Computed values

At the r2SCAN meta-GGA level, monoclinic Ta11Ga4 [P2/m] shows a nearest neighbours (Ta–Ta) of 2.55 Å, a nearest neighbours (Ta–Ga) of 2.65 Å and a nearest neighbours (Ga–Ga) of 2.70 Å.

According to r2SCAN+rVV10, triclinic C12H14O3 [P-1] has a nearest neighbours (C–H) of 1.08 Å, a nearest neighbours (C–O) of 1.20 Å and a nearest neighbours (C–C) of 1.43 Å.

At the r2SCAN meta-GGA level, Zr3Ru4In [R-3m] shows a nearest neighbours (Zr–Ru) of 2.71 Å and a nearest neighbours (Ru–In) of 2.84 Å.

At the r2SCAN meta-GGA level, rhombohedral Cm2AsS [R-3m] shows a nearest neighbours (Cm–S) of 2.89 Å and a nearest neighbours (Cm–As) of 2.91 Å.

At the r2SCAN+U level, cubic Rb2CaVF6 [Fm-3m] shows a nearest neighbours (V–F) of 2.09 Å, a nearest neighbours (Ca–F) of 2.22 Å and a nearest neighbours (Rb–F) of 3.05 Å.

According to r2SCAN meta-GGA, rhombohedral Ni6Ga8Si [R-3] has a nearest neighbours (Ni–Si) of 2.34 Å and a nearest neighbours (Ni–Ga) of 2.43 Å.

At the r2SCAN meta-GGA level, KAgS2O7 [P-1] shows a nearest neighbours (S–O) of 1.44 Å, a nearest neighbours (Ag–O) of 2.37 Å and a nearest neighbours (K–O) of 2.73 Å.

At the r2SCAN+rVV10 level, monoclinic YAgMgTe3 [P21/m] shows a nearest neighbours (Ag–Ag) of 2.77 Å, a nearest neighbours (Ag–Te) of 2.78 Å, a nearest neighbours (Mg–Te) of 2.90 Å and a nearest neighbours (Y–Te) of 3.11 Å.